hydroxylated α-Al2O3(0001), with 15.3 bridging OH per nm², reaction O-BCl2* + H2O → O-BCl(OH)* + HCl (co-reactant's ligand exchange; following O-H* + BCl3 → O-BCl2* + HCl; the grafted B is bonded to one O of the surface), 1.37 nm² cell by transition-state theory on r2SCAN+rVV10 (remark: this method missed its lab check on barriers; a lower path may exist) -> log10(k/s⁻¹) from the adsorbed state at 300 °C 7.8, log10(k/s⁻¹) from the adsorbed state at 400 °C 8.3
Si(110) with one H on each top Si atom, etch step (*Si)(*SiH)2SiI + I(g) → (*SiH)2SiI2 + *Si• (I• breaking the Si-Si back bond), 1.25 nm² cell by transition-state theory on r2SCAN+rVV10 (remark: this method missed its lab check on barriers; semilocal DFT tends to lower or remove radicals' barriers) -> log10(k/s⁻¹) from the adsorbed state at 25 °C 0.3, log10(k/s⁻¹) from the adsorbed state at 250 °C 5.8, log10(k/s⁻¹) from the adsorbed state at 600 °C 8.7